DFT results

Formula	Symmetry	Case	Functional	Surface formation energy [J/m²]
MgHgS2	P-4m2	(112) surface, ending in MgHgS2 over MgHgS2	DFT (r2SCAN)	0.5
CdI2-type germanium diiodide	-	(10$\bar{1}$0)-oriented surface, outermost layer I, subsurface Ge	r²SCAN+rVV10	0.2
cubic AlPtSi	F$\bar{4}$3m	(1 1 0)-oriented surface, outermost layer AlPtSi, subsurface AlPtSi	DFT (r2SCAN)	1.5
CrB-type NiPr	-	(0 0 1)-oriented surface, outermost layer NiPr, subsurface NiPr	DFT (r2SCAN)	1.1